r2SCAN predicts that a Zn atom (bonded to 4 O; 3.35 Å from the defect) at an O vacancy (charge 0; the missing O was bonded to 2 In and 1 Zn; nearest metals In at 1.8 Å, In at 1.9 Å, Zn at 2.0 Å, Ga at 3.0 Å and Zn at 3.4 Å) in amorphous InGaZnO4 quenched at 3 K/ps (remark: such values missed their lab check; a learned potential made the glass) has a ⁶⁷Zn quadrupolar coupling constant C_Q of 27.8 MHz and a quadrupolar asymmetry of 0.85.